Simulation summary

bare m-HfO$_{2}$($\bar{1}$11) surface, Xe atom (bonded to Hf of the surface) of reacted XeF2 (split into Xe (on Hf) and 2 × F (on Hf)), adsorbed at a surface density of 0.76 × 10¹⁴ per cm²
functional: r²SCAN+rVV10
remark: other products may be lower
adsorbate–substrate bond distance d(Xe–Hf): 3.29 Å
z coordinate relative to the highest non-hydrogen atom of the slab without adsorbate: 2.0 Å

single N-for-O substitution in a low-density model of amorphous InGaZnO$_{4}$ at 5.53 g/cm³, at an O site originally bonded to Ga at 1.88 Å, Zn at 1.99 Å, Ga at 2.02 Å, In at 2.31 Å
functional: HISS
remark: a learned potential made the glass; not checked against measurements, and a related check on crystals missed; a single hole may be bound too weakly; one site in one model
donor ionization energy (+/0): 0.40 eV
E$_{c}$ − ε(0/-): 1.72 eV
ε(+/0) − E$_{v}$: 3.00 eV
acceptor ionization energy (0/-): 1.68 eV

N_O in a-Ga$_{2}$O$_{3}$, at the position of a host O atom formerly bound to Ga (1.83 Å), Ga (1.91 Å) and Ga (1.92 Å)
functional: HISS
remark: a learned potential made the glass; not checked against measurements, and a related check on crystals missed; one site in one model
V_O filling energy per ½N$_{2}$ (charge 0 vacant, -1 occupied, ε$_{F}$ at the CBM, negative if energy is released): -1.87 eV
V_O filling energy per ½N$_{2}$ (charge +2 vacant, -1 occupied, ε$_{F}$ at the CBM, negative if energy is released): -4.15 eV

β-Si$_{3}$N$_{4}$(0001) with NH$_{2}$ and NH coverages of 6.0 and 6.0 nm⁻², band of the symmetric N-H stretch of NH2 bonded to Hf and Si (one mode per cell) at the reacting site after the step N-H* + Hf(NMe2)4 → N-Hf(NMe2)3* + HNMe2, simulation cell of 1.5 nm²
functional: r²SCAN+rVV10
remark: not checked against measurements; the product may have lower forms
IR intensity per cell with the field normal to the surface: 0.0 km/mol

adsorbed cyclo-C(C)CCHCHCHCH on the (10$\bar{1}$5) surface of ruthenium
functional: rev-vdW-DF2
remark: this method missed its lab check
formation energy (reference species: CH$_{4}$(g), H$_{2}$(g)): 5.57 eV

the aqueous oxidation of the Si-Si bond of Si(SiH3)(PH2)(OH)-SiH3 (a cluster model of silicon with phosphorus) by HO2⁻, 3 further explicit waters, etchant at 1 mol/L, multistep oxidation
functional: LC-ωPBE-D3(BJ)/SMD//B3LYP-D4
remark: this method missed its lab check; the change with temperature is unreliable
log10 of the reaction rate per bond in 1/s from the Eyring equation at 80 °C with 1 M etchant: 3.6

COOH(ads) → CO$_{2}$(ads) + H(ads) on Al$_{3}$Sc(111) with mixed Al/Sc termination
functional: harmonic transition-state theory on optB88-vdW//rev-vdW-DF2
remark: the same calculation in rev-vdW-DF2 missed its lab check on barriers
decadic logarithm of the forward rate coefficient in s⁻¹ at 200 °C: 7.2
decadic logarithm of the forward rate coefficient in s⁻¹ at 300 °C: 8.3
decadic logarithm of the forward rate coefficient in s⁻¹ at 400 °C: 9.1
log₁₀(k_−1/s⁻¹), reverse step, per site with θ = 1 for each reacting adsorbate, T = 300 °C: -0.7

a-In-Zn-O (cation ratio In:Zn = 1:2), O atom (bonded to 3 Zn at 1.89 to 1.91 Å), melt-quench model no. 2, without defects
functional: HSE06 on r²SCAN geometries
remark: such values missed their lab check; a learned potential made the glass
¹⁷O QCC (C_Q): 4.06 MHz

wurtzite GaN with Zn on 25% of the cation sites and Nb on 12.5% of the cation sites, stress-free, one quasi-random Ga30Zn12Nb6N48 cell, uniform polarization reversal through the layered hexagonal structure
functional: r²SCAN+rVV10
remark: this method missed its lab check; real films switch at far lower fields
E$_{c}$,int from the path's maximum slope, forward direction: 25.1 MV/cm
ideal coercive field from the steepest point of the switching energy profile, backward: 24.9 MV/cm

aqueous conversion of [Zr(O2)(OH)2(H2O)2] (roughly trigonal prismatic, singlet, ligand bound by 2 O) to [Zr(HO2)(OH)3(H2O)2] (octahedral, singlet, ligand bound by 1 O, protonated at O), balanced by liquid water; ligand, in any protonation state: peroxide
functional: LC-ωPBE-D3(BJ)/SMD//B3LYP-D4 with no outer waters
remark: not checked against measurements
ΔG° at 25 °C: 15.4 kJ mol⁻¹

aqueous cleavage of the Si-H bond of Si(OSiH3)(SiH3)(OH)-H (a cluster model of silicon with oxygen) by F⁻, explicit solvation by 3 further H2O, 1 mol dm⁻³ etchant, by an associative mechanism
functional: ωB97M-V/SMD//B3LYP-D4
remark: this method missed its lab check
G(reactant complex) − G(separated reactants) at 25 °C: 25.1 kJ mol⁻¹
relative Gibbs energy of TS1 (Si-F formation, 25 °C, separated reactants taken as zero): 34.8 kJ mol⁻¹
ΔG of the adduct intermediate with respect to the separate reactants at 25 °C: 21.8 kJ mol⁻¹
ΔG(separated reactants → TS2) at 25 °C (2 H transfers with Si–H bond breaking): 67.0 kJ mol⁻¹
product-complex free energy at 25 °C, referenced to the free reactants: -71.3 kJ mol⁻¹

amorphous Ta$_{2}$O$_{5}$ with 4.7×10¹⁴ OH/cm², reaction O-H* + HfCp2Cl2 → O-Hf(C5H5)Cl2* + CpH (HfCp2Cl2 = dichlorobis(cyclopentadienyl)hafnium), 1.27 nm² supercell, gas pressure 10 Pa
functional: transition-state theory on ωB97M-V//r²SCAN+rVV10
remark: r2SCAN+rVV10 missed its lab check on sticking probabilities; one patch of a glass that a learned potential made; the slab has a lower form; with estimated vibrations
log k (base 10, k in s⁻¹) for the surface reaction from the adsorbed state at 250 °C: -1.6